Calculated properties

* palladium monosilicide (PdSi) (space group Pnma), structure type MnP, b < a < c, shear plane (001), shear direction [010], all other σij = 0: r2SCAN meta-GGA (remark: the structure may change to another form before the highest stress; past the first instability in r2SCAN) distance between the Pd-Pd neighbours that the load stretches most (at 17.5% shear strain) 3.439 Å, distance between the Pd-Pd neighbours that the load stretches most (at 21% shear strain) 3.530 Å, distance between the Pd-Pd neighbours that the load stretches most (at 24.5% shear strain) 3.551 Å, distance between the Pd-Pd neighbours that the load stretches most (at 26.6% shear strain) 3.556 Å, distance between the Pd-Pd neighbours that the load stretches most (at 28% shear strain) 3.565 Å, distance between the Pd-Pd neighbours that the load stretches most (at 29.8% shear strain) 3.575 Å